Simulation summary

sodium lithium thallium bromide (Na2Li3TlBr6) (C2/m) / r2SCAN+rVV10 / Li–Br nearest-neighbor distance: 2.65 Å / Na–Br nearest-neighbor distance: 2.95 Å / Tl–Br nearest-neighbor distance: 3.15 Å
intermetallic Ca8IrBi2 (C2/m), 193Ir Mössbauer resonance / r²SCAN / Ir Mössbauer shift δ (w.r.t. Ir metal): 2.00 mm/s
Ti3NiSi3 (C2/m) / r²SCAN / interband part of Im ε(ω) at a photon energy of 3 eV: 14 / interband part of Im ε(ω) at a photon energy of 5 eV: 10
Ba8Ag5Au (I-4) / r²SCAN / density of states at the Fermi level: 0.99 per eV per atom